Task: estimate the r2SCAN+rVV10 result for a cluster of 3 gold atoms on hydroxylated monoclinic HfO2(-111) with 2.3 terminal OH per nm² and 2.3 bridging OH per nm² (lowest-energy non-flat-lying structure).
Answer: min. d(Au–Au), intracluster 2.58 Å, minimum distance to surface O atoms 2.17 Å, cluster net charge from Bader analysis -0.16 e, μ_spin(cluster), Hirshfeld 0.8 μ_B and adhesion energy relative to the free cluster frozen in its supported geometry (positive = bound) 2.35 eV